1. CaLaIn6 (P4/mmm): r2SCAN meta-GGA bulk modulus 48 GPa
2. Y2Cu2O5 (C2/m): r2SCAN meta-GGA bulk modulus 145 GPa
3. HfPd2 (I4/mmm): r2SCAN meta-GGA bulk modulus 172 GPa
4. Sc2PdPt (P4/mmm): r2SCAN meta-GGA bulk modulus 137 GPa
5. Ba4OF6 (P4_2/nmc): r2SCAN meta-GGA bulk modulus 57 GPa
6. Ca4MgAl2Si3O14 (P1): r2SCAN meta-GGA bulk modulus 100 GPa
7. CH3CoNa3O7P2 (P2_1/m): r²SCAN+rVV10 bulk modulus 48 GPa
8. Bi2Se2S (Pnma): r²SCAN+rVV10 bulk modulus 36 GPa